- tantalum diphosphide in C2/m: r2SCAN NN P–P separation 2.19 Å, minimum Ta–P interatomic distance 2.57 Å
- Ba2Au2Sn in C2/c: r2SCAN NN Au–Au separation 2.85 Å, minimum Au–Sn interatomic distance 2.90 Å, minimum Ba–Au interatomic distance 3.35 Å
- GaHgMg2Li4 in P-4m2: r2SCAN NN Li–Li separation 2.81 Å, minimum Li–Mg interatomic distance 2.81 Å, minimum Mg–Ga interatomic distance 2.81 Å, minimum Li–Hg interatomic distance 2.87 Å
- Ir3Co in C2/m: r2SCAN NN Ir–Ir separation 2.65 Å, minimum Co–Ir interatomic distance 2.66 Å
- Y3Pd8Cu in R3m: r2SCAN NN Pd–Pd separation 2.65 Å, minimum Pd–Cu interatomic distance 2.81 Å, minimum Y–Pd interatomic distance 2.93 Å
- Sn3AlSr4 in Pmm2: r2SCAN minimum Al–Sn interatomic distance 2.83 Å, NN Sn–Sn separation 2.94 Å, minimum Sr–Sn interatomic distance 3.47 Å
- Al5AuRh4 in P4/mmm: r2SCAN minimum Rh–Al interatomic distance 2.57 Å, minimum Au–Al interatomic distance 2.76 Å
- Sn4Co3 in R-3m: r2SCAN NN Co–Co separation 2.36 Å, minimum Co–Sn interatomic distance 2.63 Å
- CaMg2Zn in Cmcm: r2SCAN minimum Mg–Zn interatomic distance 2.81 Å, minimum Ca–Zn interatomic distance 3.14 Å
- ThCr2Si2-type Co2SrP2: r2SCAN minimum Co–P interatomic distance 2.19 Å, minimum Sr–P interatomic distance 3.21 Å
- IrMoVSi in F-43m: r2SCAN minimum Mo–Si interatomic distance 2.60 Å, minimum V–Ir interatomic distance 2.60 Å, minimum V–Mo interatomic distance 2.60 Å
- SnRhNiLaAs in P4/nmm: r2SCAN minimum Rh–As interatomic distance 2.45 Å, minimum Ni–As interatomic distance 2.46 Å, minimum Rh–Sn interatomic distance 2.67 Å, minimum La–Ni interatomic distance 3.16 Å
- C20H14CuN10O14S4 in P-1: r2SCAN+rVV10 minimum Cu–O interatomic distance 1.94 Å
- CdRbGeAs2 in P-1: r2SCAN+rVV10 NN Ge–Ge separation 2.42 Å, minimum Ge–As interatomic distance 2.44 Å, minimum Cd–As interatomic distance 2.64 Å, minimum Rb–As interatomic distance 3.39 Å
- SmHP4O12 in P-1: r2SCAN minimum H–O interatomic distance 1.00 Å, minimum P–O interatomic distance 1.47 Å, minimum Sm–O interatomic distance 2.33 Å
- TiRbCsTe3 in C2/m: r2SCAN+rVV10 minimum Ti–Te interatomic distance 2.54 Å, minimum Rb–Te interatomic distance 3.59 Å, minimum Cs–Te interatomic distance 3.83 Å